DFT results

A random mixed crystal of Sc2Te0.75S2.25 (Fddd, orthorhombic) was studied in r2SCAN+rVV10, where its average first-neighbour Sc–Te interatomic distance equals 2.87 angstrom and its average first-neighbour Sc–S interatomic distance equals 2.60 angstrom.

A random mixed crystal of Zr0.75Th0.25Ge2 (Cmcm, orthorhombic) was studied in r2SCAN, where its average first-neighbour Zr–Ge interatomic distance equals 2.95 angstrom and its average first-neighbour Th–Ge interatomic distance equals 3.05 angstrom.

Within r2SCAN, a random alloy of Ru0.75Ti0.25 (P63/mmc) is found to have an average Ru–Ru nearest-neighbor distance of 2.71 angstrom, an average first-neighbour Ru–Ti interatomic distance of 2.70 angstrom and an average Ti–Ti nearest-neighbor distance of 2.91 angstrom.

A random alloy of Cd0.75Zn0.25GeP2 (I-42d) was studied in r2SCAN, where its average first-neighbour Cd–P interatomic distance equals 2.55 angstrom and its average first-neighbour Zn–P interatomic distance equals 2.41 angstrom.